Within DFT (r2SCAN), KCo2Cr3S8 (C2/m) is found to have a formation energy of -0.92 eV per atom.

Sn3IrCa (I4mm, no. 107) was studied in DFT (r2SCAN), where its states at the Fermi level per eV per atom of its element (Ca 3d) equals 0.20, its states at the Fermi level per eV per atom of its element (Ir 5d) equals 0.37, its states at the Fermi level per eV per atom of its element (Sn 5s) equals 0.060 and its states at the Fermi level per eV per atom of its element (Sn 5p) equals 0.27.

TiZrSi2 (Pmn21, no. 31) was studied in DFT (r2SCAN), where its plasma frequency equals 2.52 eV, its rms Fermi velocity equals 4.08 ×10⁵ m/s, its resistivity times mean free path equals 32.8 ×10⁻¹⁶ Ω m², its lowest plasma frequency equals 2.49 eV, its highest plasma frequency equals 2.53 eV and its resistivity times mean free path along best axis equals 31.9 ×10⁻¹⁶ Ω m².

Within r²SCAN+U+rVV10 shifted to the HSE06 gap, CrRb2BrCl3 (Aea2, no. 41) is found to have an onset of direct absorption at 1 per μm of 2.92 eV, a calculated onset above band gap of 0.04 eV, an onset of direct absorption at 10 per μm of 2.93 eV, a direct absorption at 589 nm of 0.00 per μm and an efficiency of an ideal solar cell 0.5 μm thick by direct absorption of 5.5 %.

Mn2PrO5 (Pbam, no. 55) was studied in r²SCAN+U, where its bulk over shear modulus equals 2.07, its longitudinal sound speed equals 6.87 km/s, its transverse sound speed equals 3.73 km/s, its mean sound speed equals 4.16 km/s, its Debye temperature equals 544 K and its minimum lattice thermal conductivity equals 1.5 W/(m K).

Within r²SCAN+rVV10, BiHgN (C2/m) is found to have an absorption of a small sphere in water (400 to 700 nm) of 9.6 μm²/μm³ and an absorption of a small sphere in water (700 to 1350 nm) of 3.2 μm²/μm³.

Ni2MgLa3 (P4/mmm, no. 123) was studied in DFT (r2SCAN) (remark: metallic, and in good metals electrons carry most of the heat), where its bulk over shear modulus equals 3.55, its longitudinal sound speed equals 3.31 km/s, its transverse sound speed equals 1.50 km/s, its mean sound speed equals 1.69 km/s, its Debye temperature equals 171 K and its minimum lattice thermal conductivity equals 0.41 W/(m K).

Within r²SCAN+rVV10, GaAuTe2 (P1, no. 1) is found to have an electron mass within layers of 0.40 m_e, an electron density of states mass of 0.43 m_e, an effective density of conduction states at 300 K of 7e+18 per cm³, a distance to the next conduction band of 1.03 eV, a hole mass of 0.50 m_e and a hole mass within layers of 0.51 m_e.

Bi(SO3)F (P21/m) was studied in DFT (r2SCAN), where its formation energy equals -1.55 eV per atom.

Within DFT (r2SCAN), the 193Ir Mössbauer spectrum of IrRuSrGe2 (I-4m2, no. 119) is found to have an isomer shift against Ir metal (Ir) of -0.54 mm/s.

MgSiSe3 (P21/c, no. 14) was studied in r²SCAN+rVV10, where its nearest neighbours (Si–Se) equals 2.23 Å and its nearest neighbours (Mg–Se) equals 2.60 Å.

MgZn3Al (P21/m) was studied in DFT (r2SCAN), where its states at the Fermi level equals 0.26 per eV per atom.

Within DFT (r2SCAN), ReTl2F7 (C2/c, no. 15) is found to have an electron mass (along b) of 10 m_e, an electron mass (at 18° from a) of 13 m_e and an electron mass (at 18° from the normal to the ab plane) of 33 m_e.

Within hybrid DFT (HSE06), BiCaSr (P4/nmm, no. 129) is found to have a sizes of the largest moments within atomic spheres (Ca) of 0.22 μB and a sizes of the largest moments within atomic spheres (Sr) of 0.12 μB.

ScYS3 (Pnma, no. 62) was studied in DFT (r2SCAN), where its bulk modulus equals 81 GPa.

Within DFT (r2SCAN), Zn2RuLa2 (C2/m, no. 12) (remark: elastically unstable) is found to have an elastic constant (C11) of 69.6 GPa, an elastic constant (C12) of 44.0 GPa, an elastic constant (C13) of 37.8 GPa, an elastic constant (C22) of 87.0 GPa, an elastic constant (C23) of 43.5 GPa and an elastic constant (C33) of 88.1 GPa.

RhInF6 (C2/m, no. 12) was studied in r²SCAN+rVV10, where its hole density of states mass equals 14 m_e, its effective density of valence states at 300 K equals 1.3e+21 per cm³ and its distance to the next valence band equals 0.03 eV.

Co3As (Cmcm, no. 63) was studied in r²SCAN + spin-orbit coupling, where its magnetic anisotropy constant equals 2.35 MJ/m³, its magnetic anisotropy energy equals 0.24 meV per magnetic atom, its magnetic anisotropy field equals 5.2 T, its magnetic hardness parameter equals 1.52, its bound on the energy product equals 254 kJ/m³ and its spin magnetisation equals 1.13 T.

Within r²SCAN+U+rVV10, KLiCrCl6 (C2) is found to have a volume of 25.4 Å³ per atom.

Pt3PdSc4 (P4/mmm, no. 123) was studied in DFT (r2SCAN), where its volume equals 17.7 Å³ per atom.

Sn3NbTi5 (P63/mcm, no. 193) was studied in DFT (r2SCAN), where its electrons per atom (filled shells, Ti 3d) equals 3.0, its band centre from the Fermi level (filled shells, Ti 3d) equals -1.60 eV, its electrons per atom (filled shells, Nb 4d) equals 4.4, its band centre from the Fermi level (filled shells, Nb 4d) equals -2.08 eV, its electrons per atom (filled shells, Sn 5s) equals 1.3 and its band centre from the Fermi level (filled shells, Sn 5s) equals -8.50 eV.

Within DFT (r2SCAN), Y3MgNi14 (R3m) is found to have a shear modulus of 68.6 GPa, a Young's modulus of 179 GPa, a Poisson ratio of 0.30, a density of 7.63 g/cm³, a hydrostatic bulk modulus of 152 GPa and a universal anisotropy index of 0.17.

Within DFT (r2SCAN), SrNiPaS3 (Cmcm) is found to have a distance to the next valence band of its spin of 0.00 eV.

Within r²SCAN shifted to the HSE06 gap + spin-orbit coupling, PbSeBr6 (R-3, no. 148) is found to have a calculated onset above band gap of 0.12 eV, an onset of direct absorption at 10 per μm of 2.18 eV, a direct absorption at 589 nm of 6.7 per μm and an efficiency of an ideal solar cell 0.5 μm thick by direct absorption of 26.6 %.

Within r²SCAN+rVV10, BiGdI6 (C2, no. 5) is found to have a formation energy of -1.05 eV per atom.

Within DFT (r2SCAN), BaMgPdAl (R3m) is found to have an interband ε2 (0.5 eV) of 46, an interband ε2 (0.75 eV) of 34, an interband ε2 (1 eV) of 23, an interband ε2 (1.25 eV) of 15, an interband ε2 (1.5 eV) of 13 and an interband ε2 (2 eV) of 5.8.

Sr2SnSe3 (P-3m1) was studied in r²SCAN+rVV10, where its volume equals 29.5 Å³ per atom.

Sn4Ni3 (R-3m, no. 166) was studied in DFT (r2SCAN), where its electrons per atom (filled shells, Ni 3d) equals 8.9, its band centre from the Fermi level (filled shells, Ni 3d) equals -2.03 eV, its electrons per atom (filled shells, Sn 5s) equals 1.5, its band centre from the Fermi level (filled shells, Sn 5s) equals -7.53 eV, its electrons per atom (filled shells, Sn 5p) equals 2.7 and its band centre from the Fermi level (filled shells, Sn 5p) equals -3.63 eV.

Within DFT (r2SCAN), PdScY (Pnma, no. 62) is found to have a width of hyperbolic range of 0.00 eV and a mean interband ε2 from 800 to 2500 nm of 28.

ZnCoO5P (P-1, no. 2) was studied in r²SCAN+U, where its bulk over shear modulus equals 2.01, its longitudinal sound speed equals 6.56 km/s, its transverse sound speed equals 3.58 km/s, its mean sound speed equals 4.00 km/s, its Debye temperature equals 538 K and its minimum lattice thermal conductivity equals 1.6 W/(m K).

Within DFT (r2SCAN), NaClF2 (R-3m, no. 166) is found to have a formation energy of -1.74 eV per atom.

Ga3ZnSr3 (C2/m, no. 12) was studied in DFT (r2SCAN), where its mean Bader basin volume (Sr) equals 22.1 Å³, its mean Bader basin volume (Zn) equals 24.5 Å³ and its mean Bader basin volume (Ga) equals 34.4 Å³.